Cd₂Sn₂Bi₃Sb (C2) by DFT-r2SCAN → avg. distance from Bi to its 4 NNs 2.920 Å, avg. distance from Sb to its 4 NNs 2.834 Å
Sc₄Ge₂O(100) slab (I4/mmm), 8.3 Å thick layer by DFT-r2SCAN → surface energy σ 1.29 J/m^2
Ti₆N₂O (P3̄1m), neutral vacancy on the N sublattice, 27-site supercell by DFT-PBEsol → electronic density of states near the Fermi level (within about 0.4 eV) 0.752 states/eV per atom
Rb₂CdO₂(001) slab (Pbcn), 9.4 Å thick layer by DFT-r2SCAN → E_vac − E_VBM 3.28 eV
LaRuFeP₂(100) slab (I4̄m2), 9.8 Å thick layer by mTASK → workfunction 3.67 eV
SrAg₃Ga₂ (P1̄), neutral C interstitial, 24-atom supercell, referenced to the pure elements by DFT-HSE06 (remark: doubtful: it includes the strain energy of another functional's geometry) → ΔE_f 3.09 eV
LaYAl₂ (P4/mmm), Pb at the Al position, 1 out of 16 by DFT-r2SCAN → electronic density of states near the Fermi level (within about 0.4 eV) 0.472 states/eV per atom
Sc₂Fe₃Al(101̄0) slab (P6₃/mmc), 12.9 Å thick layer by DFT-PBEsol → workfunction 3.52 eV
Sc₂GaAl₂N₅ (Imm2) by DFT-HSE06 → calculated largest E_g near the Fermi energy 3.564 eV, calculated energy separation between the highest filled and lowest empty states 3.564 eV
In₃GaNAs₃(010) slab (Cm), 6.0 Å thick layer by DFT-r2SCAN → E_vac − E_VBM 5.21 eV
Sr₄CuAg₃Zn₂ (Cm) by DFT-PBEsol → formation energy -0.20 eV per atom
YAgS₂(001) slab (P4̄2₁m), 16.3 Å thick layer by DFT-HSE06 → avg. NN distance r_NN 2.615 Å, film thickness measured between the outermost atomic centers 14.52 Å, min. internuclear distance 2.565 Å